Compound, Symmetry, Theory, Doping-limit window width [eV]
CdAsP, C2, "derived from HSE06, and from the study of doping limits (r2SCAN+rVV10, against HSE06's band edges)", 1.46
Si₂BP, I4̄2d, "derived from HSE06, and from the study of doping limits (r2SCAN, against HSE06's band edges)", 1.69
defect chalcopyrite Ga₂ZnTe₄, -, "derived from HSE06, and from the study of doping limits (r2SCAN+rVV10, against HSE06's band edges)", 0.93
Al₂MgGeN₄, I4̄2m, "derived from HSE06, and from the study of doping limits (r2SCAN+rVV10, against HSE06's band edges)", 1.12